DFT results

When O-site F in amorphous Ga-Zn mixed oxide ([Ga]:[Zn] = 2:1) (O site originally coordinated by three Ga at 1.87, 1.90 and 1.94 Å, Fermi level at the CBM, relative to ½F2 and ½O2) is calculated with DFT-r2SCAN (remark: a learned potential made the glass; not checked against measurements; one site in one model), the defect formation energy, q = +1 is 0.50 eV and the defect formation energy, q = -1 is 0.78 eV. When the aqueous cleavage of the Hf-N bond of Hf(NH2)3-NHHf(NH2)3 (a cluster model of a nitrogen-rich nitride of Hf) by OH⁻ (reactants plus 3 explicit H2O, etchant conc. 1 M, hydrolysis route) is calculated with ωB97M-V/C-PCM//B3LYP-D4 (remark: this method missed its lab check; the change with temperature is unreliable; the metal has fewer neighbors than in many solids, so may react far more easily than its film; the metal may hold too few waters; ωB97M-V's barriers on metals are below measured ones; forms with a further bridge, which can be much lower, were left out), the log10 of the Eyring rate constant per bond (s⁻¹) at 80 °C and 1 M etchant is 4.8. We ran DFT-r2SCAN on a Ga atom (bonded to 4 O; 3.39 Å from the defect) at an O vacancy (charge +2; the missing O was bonded to 2 In and 1 Ga; nearest metals In at 2.4 Å, In at 2.5 Å, Ga at 3.0 Å, In at 3.2 Å and Ga at 3.4 Å) in amorphous In-Ga oxide (In:Ga = 3:1) (remark: not checked against measurements; a learned potential made the glass; without the cell's charged background, about 0.2 eV higher per unit of positive charge; with the core hole its sign may differ) and found that its initial-state chemical shift of the Ga 1s binding energy from its mean in the defect-free film is 0.22 eV and its initial-state Ga 1s core-level shift (CLS) from the same atom's binding energy in the pristine structure is 0.14 eV. We ran r²SCAN+rVV10 on the reaction Ta(NtBu)(NMe2)3 → C10H26N4Ta* + H* (by C-H scission; Ta(NtBu)(NMe2)3 = (tert-butylimido)tris(dimethylamido)tantalum) at a full inhibitor layer of (dimethylamino)trimethylsilane (bound by SiMe3(NMe2) → SiC5H14N* + ½ H2; 1.9 per nm²) on bare Ru(0001) (1.57 nm² cell) (remark: an unconfirmed saddle; the inhibitors move aside, over an unknown barrier) and found that its reacting C-H distance at the transition state is 1.60 Å, its reacting H-Ru distance at the transition state is 1.70 Å and its reacting C-Ru distance at the transition state is 2.39 Å. We ran r²SCAN+rVV10 on a free-standing HfO2 slab (parent phase: polar orthorhombic Pca21, orientation: (111), cation layers: 5) (polar axis along c, 1 O per surface replaced by 2 Cl each, per 45 Å² cell) (remark: not checked against measurements; the k-mesh can miss a band edge) and found that its ionization energy I at the face with positive polarization charge is 5.93 eV, its ionization potential of the negatively polarized surface is 7.98 eV, its electron affinity of the positive polar surface is 3.00 eV, its P− surface electron affinity is 5.05 eV and its calculated bandgap (counting any surface states) is 2.93 eV. We ran optB88-vdW//r²SCAN+rVV10 on the reaction Mo(MeCp)(CO)2(NO) → C8H6MoNO3* + H* (by C-H scission; Mo(MeCp)(CO)2(NO) = dicarbonyl(methylcyclopentadienyl)(nitrosyl)molybdenum) on Cu2O(100) with 5.6 bridging OH per nm² (a model of copper's native oxide) (1.43 nm² cell) (remark: not checked against measurements) and found that its annealed-surface reaction energy, separated reactants to adsorbed products is -0.11 eV. We ran RPBE on PBEsol geometries on Si_Ir at the 60° 1/2⟨110⟩ dislocation in Ir (Fm-3m, no. 225) (b = 1/2⟨110⟩, line direction ⟨110⟩, slip plane (111), defect spacing of 8.1 Å along the line) (remark: the same calculation in r2SCAN missed its lab check in other metals) and found that its dislocation binding energy E_b (E_b > 0 means attraction) is 0.77 eV. We ran DFT-PBEsol on Mo replacing Ni (Mo(Ni)) in AlNi (Pm-3m, no. 221) (remark: not checked against measurements) and found that its ΔE_f relative to the most stable Mo site (Ni-rich limit set by E_f = 0 for a native defect) is 0.78 eV, its ΔE_f relative to the most stable Mo site (Al-rich limit set by E_f = 0 for a native defect) is 0.00 eV and its formation energy above that of the most favorable Mo site, for chemical potentials at the middle of their allowed range is 0.00 eV. We ran LAK on r²SCAN geometries on an O atom (bonded to 1 In, 1 Ga and 1 Zn; 3.23 Å from the defect) at an O vacancy holding one H (charge +1; as H on metal; the missing O was bonded to 2 In and 2 Zn; nearest metals In at 2.0 Å, Zn at 2.2 Å, In at 2.2 Å, Zn at 2.3 Å and Ga at 3.4 Å) in amorphous InGaZnO4 of low density (5.24 g/cm³) (remark: such values missed their lab check; a learned potential made the glass; the sign means little, as η is near 1) and found that its ¹⁷O quadrupolar coupling constant C_Q is -2.69 MHz. We ran DFT-PBEsol on polar orthorhombic (Pca21) HfO2 with Al on 6.25% of the cation sites and compensating vacancies on 1.56% of the O sites (biaxially strained (+1%) (001) film, single Hf30Al2O63 SQS, coherent polarization reversal, O-crossing path through Pbcm (cation planes traversed)) (remark: the same calculation in r2SCAN+rVV10 missed its lab check; real films switch at far lower fields) and found that its E_c,int from the path's maximum slope, forward direction is 19.6 MV/cm and its intrinsic coercive field from the maximum slope of the switching path, backward is 16.5 MV/cm. We ran DD-PBE0 on O vacancy in amorphous In–Zn–O with a cation ratio In:Zn of 1:1 (E_F − E_CBM = 0, Δμ = 0 with respect to ½O2) (remark: a learned potential made the glass; not checked against measurements; some of its traps are shallow in r2SCAN, and may ionise in a larger cell) and found that its site-to-site standard deviation of the formation energy in charge state 0 is 0.37 eV. When the C-vacancy pair (C(S)–Vac(W)) in tungstenite (WS2) (P63/mmc, no. 194) (2H polytype, at the measured lattice, charge -2, atom: S with 1 C at 1.79 Å and 2 W at 2.42 to 2.43 Å, 1.8 Å from the defect) is calculated with DFT-r2SCAN, the net Bader charge on S in the ground state is -0.26 e and the Bader charge difference Δq of S (defective minus pristine crystal) is 0.43 e.